Calculated properties

r2SCAN meta-GGA gives metallic rhodium an isotropic Young's modulus of 408 GPa, an isotropic Poisson's ratio of 0.259, an elastic constant C11 of 445 GPa, an elastic constant C12 of 200 GPa, an elastic constant C13 of 200 GPa and an elastic constant C33 of 445 GPa. Experimentally, Rh (Fm-3m) has a Young's modulus of 379 GPa (fcc, 293 K), a Poisson's ratio of 0.27, a C11 of 413 GPa (single crystal) and a C12 of 194 GPa (fcc, 300 K).